Si(111) whose top-layer Si atoms each carry one H, etch step (*Si)SiF3 → *SiF + SiF2(g) (SiF2 leaving), 1.15 nm² surface cell / r²SCAN+rVV10 / length of the new Si-F bond in the product: 1.62 Å
α-cristobalite SiO$_2$(101) with a surface fluorine density of 4.9 nm⁻², etch step (*O)2SiF2 + CF4(g) → (*O)SiF3 + *OCF3 (CF4 breaking the Si-O back bond; once the site has reacted with 1 HF), 1.63 nm² surface cell / r²SCAN+rVV10 / length of the new Si-F bond in the product: 1.56 Å / length of the new O-C bond in the product: 1.36 Å